Simulation summary

| compound | theory | remark | result |
|---|---|---|---|
| a single W adatom on bare Si(100), with buckled dimers (p(2×2)) | r2SCAN+rVV10 | - | shortest interatomic distance to Si at the top of the lowest hopping barrier 2.43 Å; perpendicular height at the transition state for the most favourable hop, referenced to the clean surface's highest atom 1.22 Å; Bader charge at the transition state of the lowest-barrier hop 0.24 e; abs(μ_spin) on the adatom (Hirshfeld, easiest-hop saddle) 3.47 μB |
| Co monomer on Cu(100) with a quarter of the first-layer atoms replaced by Si | r2SCAN+rVV10 | the adatom is metastable, as it's lower once it enters or rearranges the surface; the added element's arrangement is assumed | shortest interatomic distance to Si at the equilibrium adsorption site (lowest in energy) 2.27 Å; vertical adatom height in the most favourable adsorption site, referenced to the clean surface's outermost atom 1.47 Å; net Bader charge at the lowest-energy adsorption site 0.04 e; abs(μ_spin) on the adatom (Hirshfeld, lowest site) 2.02 μB |